Calculated properties

DFT-LDA gives a neutral O vacancy defect (site 2 of 6) in monoclinic InAlGa2O6 in Cm, #8 (relative to the pure elements, supercell of 30 atoms) (remark: doubtful: it includes the strain energy of another functional's geometry) a formation energy of 3.43 eV. GGA-PBE gives a neutral O vacancy defect (site 2 of 4) in monoclinic GeHf3O8 in C2, #5 (relative to the pure elements, supercell of 24 atoms) (remark: doubtful) a formation energy of 6.20 eV. r2SCAN+rVV10 predicts that a neutral Te vacancy defect in antifluorite dirubidium telluride in Fm-3m, #225 (24-site supercell, μ_Te at the Te-rich limit) (remark: doubtful: it includes the strain energy of another functional's geometry) has a formation energy of 4.09 eV. GGA-PBEsol predicts that a neutral Ge vacancy defect (site 1 of 7) in trigonal ordered Sn0.125Ge0.875 in P3m1, #156 (32-site supercell, μ_Sn at the Sn-rich limit) has a formation energy of 2.15 eV. SevenNet-0+D3(BJ) (machine-learned potential) predicts that a neutral C vacancy defect (site 3 of 6) in trigonal ZrSiC2 in P3m1, #156 (relative to the pure elements, supercell of 36 atoms) has a formation energy of 0.91 eV. PET-MAD-S 1.6 (machine-learned potential) predicts that neutral antisite Ir on the Os sublattice in rhombohedral Li2IrOsO6 in R-3, #148 (relative to the pure elements, supercell of 40 atoms) has a formation energy of 1.38 eV. PBE+D3(BJ) gives a neutral Se vacancy defect (6-fold site) in laitakarite (Bi4Se3) (+0.8% biaxial (0001) strain, 28-atom supercell, Bi-rich conditions) a formation energy of 1.54 eV. MACE-MPA-0 (machine-learned potential) predicts that a neutral H interstitial in beta-trilithium nitride in P63/mmc, #194 (24-site supercell, μ_Li at the Li-rich limit) has a formation energy of 0.26 eV. PET-OMat-S (machine-learned potential) predicts that neutral antisite Sb on the Pd sublattice in hexagonal Pd2BiSb in P-6m2, #187 (relative to the pure elements, supercell of 32 atoms) has a formation energy of 1.48 eV. LAK predicts that a neutral Te vacancy defect (next to 1 Bi and 2 Sb) in a sheet of Bi2InSbTe6 (relative to the pure elements, supercell of 20 atoms) (remark: doubtful: it includes the strain energy of another functional's geometry) has a formation energy of 0.85 eV. GGA-PBE predicts that a neutral C vacancy defect (site 3 of 3) in orthorhombic TiWTaC3 in Imm2, #44 (relative to the pure elements, supercell of 30 atoms) (remark: doubtful: it includes the strain energy of another functional's geometry) has a formation energy of 0.04 eV. SevenNet-0 (machine-learned potential) gives a neutral S vacancy defect (site 2 of 2) in orthorhombic LiHS (lithium bisulfide) in Pmc21, #26 (relative to the pure elements, supercell of 24 atoms) a formation energy of 2.26 eV. r²SCAN gives a neutral Si vacancy defect in FeB-type zirconium monosilicide (32-site supercell, μ_Zr at the Zr-rich limit) a formation energy of 0.96 eV. GGA-PBE predicts that a neutral Si-on-C antisite (site 3 of 3) in SnSi4C5 in I-4m2 (50-atom cell, from the pure elements) has a formation energy of 2.87 eV. r²SCAN predicts that neutral antisite Pb on the As sublattice (8-fold site) in tetragonal Mg4PbP2As2 in P4/mmm, #123 (relative to the pure elements, supercell of 36 atoms) has a formation energy of 2.41 eV. GGA-PBEsol predicts that a neutral N vacancy defect (next to 2 In and 4 Sc) in monoclinic Sc2In2AlN5 in C2/m, #12 (relative to the pure elements, supercell of 30 atoms) has a formation energy of 2.54 eV.